Simulation summary

Calculations on the monoclinic BiTe2 (001) surface (space group C2/m, monoclinic) (Te termination above Bi) with r²SCAN+rVV10 yield a surface energy averaged over both terminations of 0.22 J m⁻², a cleavage energy of 27.8 meV/Å² and a directionally averaged mean tensile surface stress f of 0.2 N/m.

With r²SCAN, we obtain for the (101) surface of Sc2Mg2CuAgAu2 (space group P-4m2) (ending in CuAg over 2 Sc and, on the other side, ending in 2 Mg over 2 Au) a surface energy averaged over both terminations of 1.25 J m⁻² and a directionally averaged mean tensile surface stress f of 0.6 N/m.

With r²SCAN, we obtain for the tetragonal GdFe4Al8 (110) surface (space group I4/mmm, tetragonal) (2 Fe termination above 2 Al and, on the other side, 2 Al termination above 2 Al and GdFe2) a surface energy averaged over both terminations of 1.98 J m⁻² and a directionally averaged mean tensile surface stress f of 0.8 N/m.

Calculations on the monoclinic DyP5 (010) surface (space group P2_1/m, monoclinic) (DyP termination above P and, on the other side, P termination above P and P) with r²SCAN yield a surface energy averaged over both terminations of 0.97 J m⁻², an energy of filled surface states above the top of the valence band of 0.18 eV and a directionally averaged mean tensile surface stress f of 1.1 N/m.

Calculations on the monoclinic TeSe5 (20-1) surface (space group C2, monoclinic) (a half layer of Te termination above Se) with r²SCAN+rVV10 yield a surface energy averaged over both terminations of 0.25 J m⁻² and a directionally averaged mean tensile surface stress f of 0.3 N/m.

With r²SCAN, we obtain for the (110) surface of HfCr2 (space group Fd-3m) (ending in Cr over HfCr and, on the other side, ending in HfCr over Cr) a surface energy averaged over both terminations of 2.20 J m⁻² and a directionally averaged mean tensile surface stress f of 0.2 N/m.

Calculations on the L12 ZrPt3 (100) surface (2 Pt termination above ZrPt and, on the other side, ZrPt termination above 2 Pt) with r²SCAN yield a surface energy averaged over both terminations of 2.23 J m⁻² and a directionally averaged mean tensile surface stress f of 3.5 N/m.

Calculations on the orthorhombic TlPbI3 (001) surface (space group Cmcm, orthorhombic) (TlI termination above I and, on the other side, I termination above Pb) with r²SCAN+rVV10 yield a surface energy averaged over both terminations of 0.22 J m⁻² and a directionally averaged mean tensile surface stress f of -0.1 N/m.

With r²SCAN, we obtain for the (111) surface of Gd4MgRh (space group F-43m) (ending in 3 Gd over Mg and, on the other side, ending in 3 Gd over Mg3Rh) a surface energy averaged over both terminations of 0.99 J m⁻² and a directionally averaged mean tensile surface stress f of 0.9 N/m.

Calculations on the hexagonal HoIrIn (11-21) surface (space group P-62m, hexagonal) (IrIn termination above Ho and, on the other side, 2 Ir termination above 2 Ho) with r²SCAN yield a surface energy averaged over both terminations of 1.22 J m⁻² and a directionally averaged mean tensile surface stress f of 1.3 N/m.

Calculations on the orthorhombic C10H8N6Se2Zn (130) surface (space group Cmce, orthorhombic) (H termination above HSe, 2 C (out of C4H2N), N, C, CH (out of C4H2N), H, N, Zn, HSe, C3HN (out of C4H2N), N, C, N, C3H2N (out of C4H2N), Se (out of HSe), H, N, Zn, N and HSe and, on the other side, H termination above H (out of HSe), C (out of C4H2N), C, CH (out of C4H2N), H, N, HSe, C3HN (out of C4H2N), N, C, C2H2N (out of C4H2N), H, N, Zn, N and HSe) with r²SCAN+rVV10 yield a surface energy averaged over both terminations of 0.19 J m⁻², an energy of filled surface states above the top of the valence band of 0.22 eV and a directionally averaged mean tensile surface stress f of 0.0 N/m.

With r²SCAN+rVV10, we obtain for the orthorhombic ZnBeTe2 (010) surface (space group Pmn2_1, orthorhombic) (Te termination above Zn and, on the other side, BeTe termination above BeTe) a surface energy averaged over both terminations of 0.46 J m⁻² and a directionally averaged mean tensile surface stress f of 0.2 N/m.

Calculations on the tetragonal AgCuAl2S4 (103) surface (space group I-42m, tetragonal) (a half layer of Ag termination above S) with r²SCAN yield a surface energy averaged over both terminations of 0.54 J m⁻² and a directionally averaged mean tensile surface stress f of 0.6 N/m.

With r²SCAN, we obtain for the triclinic Co7Al12 (001) surface (space group P-1, triclinic) (Al termination above Co and, on the other side, Al termination above 2 Al) a surface energy averaged over both terminations of 2.04 J m⁻² and a directionally averaged mean tensile surface stress f of 1.4 N/m.

Calculations on the (101) surface of AgCuZnGeTe4 (space group I-4) (ending in Ag over Te and Zn and, on the other side, ending in Te over Ge) with r²SCAN+rVV10 yield a surface energy averaged over both terminations of 0.53 J m⁻² and a directionally averaged mean tensile surface stress f of 0.2 N/m.

Calculations on the tetragonal DyCr2Si2 (101) surface (space group I4/mmm, tetragonal) (Dy termination above Cr and, on the other side, Cr termination above Si) with r²SCAN yield a surface energy averaged over both terminations of 2.01 J m⁻² and a directionally averaged mean tensile surface stress f of -0.1 N/m.